First-principles data

r2SCAN meta-GGA run on ScZr₂TlC₂S₂ [R3̄m, no. 166] finished: bulk modulus = 105 GPa
r2SCAN meta-GGA run on Mg2NiIr5B2 [P4/mbm] finished: bulk modulus = 243 GPa
optB86b-vdW run on Cs2K7Sb3 [P-3m1] finished: magnetic moment = 0.0 μB per atom
r2SCAN+rVV10 run on Li₈PbHg₄Sn₃Te₁₆ [P4̄, no. 81] finished: formation energy = -0.5 eV per atom
r2SCAN meta-GGA run on CaPd4Al [Cmmm] finished: theoretical band gap = 0.0 eV
r2SCAN meta-GGA run on Ba₂ScReO₆ [Fm3̄m, no. 225] finished: density = 7.35 g/cm³, energy above competing phases = -39 meV/atom, cohesive energy = 6.22 eV/atom, states at Fermi level = 0.38 per eV per atom
r2SCAN meta-GGA run on TaNi [Pmma, no. 51] finished: volume = 14 Å³ per atom
DFT (PBEsol) run on VCrP [P6̄2m, no. 189] finished: bulk modulus = 249 GPa
r2SCAN meta-GGA run on TiTa₃Co₈Ga₃Si [Pm3̄m, no. 221] finished: largest atomic moment = 1.17 μB, magnetisation = 0.46 T, size of the spin polarisation at Fermi level = 100 %, lead of parallel spins over the best other order = 132 meV per magnetic atom
r2SCAN+rVV10 run on CsSi₁₃P₃ [Pmmn, no. 59] finished: volume = 22 Å³ per atom
r2SCAN meta-GGA run on HfTi₂CN₂ [P3m1, no. 156] finished: volume = 10 Å³ per atom
r2SCAN meta-GGA run on Mg2CrN3 [P-1], (212) surface finished: work function = 3.8 eV